First-principles data

compound  symmetry  system  method  remark  result  lab value
niobium arsenide (NbAs)  I4₁md, #109  (110) face, thickness t = 7.3 Å  LDA  -  work function 4.33 eV  -
1T-SnSe2  P-3m1  sheet, 2 layers  LDA  -  hole mass (harmonic mean over directions) 0.317 m_e  -
TaNbN  P3m1, #156  Sb substitutional on Nb (SbNb), substitution level 1/9  r2SCAN+SOC  -  density of states within about 0.4 eV of the Fermi level 0.445 states/eV per atom  -
ZnGa2S4  R-3m  -  revPBE+D3(BJ)  -  electron effective mass 0.20 electron masses  -
AlBSbAs  Pm, #6  -  PBEsol  -  volume 20.7 Å³ per atom  -
ordered ZnSe₀.₅Te₀.₅ (11-20) surface  P3m1, #156  thickness t = 6.2 Å  HSE06  -  computed band gap 3.01 eV  bulk ZnSe0.5Te0.5 (alloy, F-43m): band gap = 2.12 eV
AgInTe2  R-3m  (11-20) surface, 6.3 Å film  optB88-vdW  doubtful: it includes the strain energy of another functional's geometry  surface energy 0.52 J/m²  -
silicon dioxide (SiO₂)  P2₁, #4  (100) face, thickness t = 13.1 Å  PBEsol  -  mean distance to the nearest neighbour 1.590 Å; distance between the film's outermost nuclei 11.82 Å; shortest distance between two atoms 1.537 Å  -
InAl5As6  P3m1  -  PBEsol  doubtful  lattice constant c 20.02 Å  -
ordered Sc₀.₇₅Al₀.₂₅N (11-20) surface  R-3m, #166  thickness t = 4.7 Å  r2SCAN  -  computed band gap 0.26 eV  -
RuCuAl2  P4/mmm  Cd substituting for Al, 1 in 16  LDA  doubtful: it includes the strain energy of another functional's geometry  substitution energy 1.61 eV  -
InGaP2  P3m1  -  r2SCAN+D3(BJ)  -  volume 22.7 Å³ per atom  -
WSSe  -  neutral W vacancy (VW) in a sheet, simulation box of 36 atoms  HSE06  doubtful  electron affinity 4.67 eV  -
ordered Al₀.₇₅Ga₀.₂₅N  Pm-3m, #221  neutral N self-interstitial (Nᵢ), simulation box of 32 atoms  LDA  -  net spin moment of the cell 1 μB; largest spin moment on one atom 0.254 μB  -
Ag₃Sn  -  (100) surface slab, thickness of about 7 Å, with substitution of the outermost Ag by Pd  PBEsol  -  work function 4.63 eV  -
RuRhAl₂  -  (110) surface slab, thickness of about 10 Å, with substitution of the outermost Al by Si  PBEsol  -  work function 5.01 eV  -
ordered ZnS₀.₅Se₀.₅ (10-10) surface  P6₃mc, #186  thickness t = 3.4 Å  PBE+D3  -  computed smallest direct gap 2.230 eV  -
ordered W₀.₅Mo₀.₅Te₂  P-6m2, #187  neutral Mo vacancy (VMo), 24 atoms per supercell, pure elements as reference  rVV10  -  formation energy 2.71 eV  -
PtPdSe₂S₂ (010) surface  P2₁/c, #14  thickness t = 5.6 Å  PET-MAD-S 1.6 (machine-learned potential)  -  surface energy 0.85 J/m²  -
In₆GaAs₇  P1, #1  neutral Ga self-interstitial (Gaᵢ), simulation box of 28 atoms  PBEsol  -  largest shift of a host atom 0.113 Å  -
WRuO4  P-421m  P substituting for O (next to 2 Ru and 1 W), 1 in 16  r2SCAN  -  density of states within about 0.4 eV of the Fermi level 0.209 states/eV per atom  -
ordered Cd₀.₅Zn₀.₅Se₀.₅Te₀.₅  Cm, #8  -  PBEsol  -  computed gap between filled and empty levels 0.158 eV  -
FeOCl-type titanium nitride iodide  -  two-dimensional structure, thickness 1 layer  PBE+D3(BJ)  -  cleavage energy 0.32 J/m²  -
MgBe₃O₄  Cm, #8  -  PBEsol+D3(BJ)  doubtful  hole mass (harmonic mean over directions) 1.496 m_e  -
AgBiCrMoO₈  I-4, #82  -  PBE  -  electron effective mass 1.75 electron masses  -
tetratantalum hafnium pentacarbide (HfTa₄C₅)  C2/m, #12  -  PBEsol  -  lattice constant a 10.48 Å; lattice constant b 3.158 Å; lattice constant c 7.743 Å  -
caesium oxide (Cs₂O)  Pnnm, #58  (001) face, thickness t = 6.3 Å  PBEsol  -  surface energy 0.28 J/m²  -
CrB-type CaSi  Cmcm  (001) surface, 3.9 Å film  PBEsol  -  work function 2.83 eV  -
LiZn3  P63/mmc  (0001) surface, 4.4 Å film  r2SCAN  doubtful: it includes the strain energy of another functional's geometry  surface energy 0.85 J/m²  -
VWSi4  C2/m  (100) surface, 11.8 Å film  PBE  -  surface energy 2.29 J/m²  -
Nb₈CN₇  P-3m1, #164  -  PBE  -  lattice constant a 5.995 Å; lattice constant c 5.534 Å  -
ScCu₂N₂I (11-20) surface  P-6m2, #187  thickness t = 6.5 Å  LDA  -  density of states within about 0.2 eV of the Fermi level 0.678 states/eV per atom  -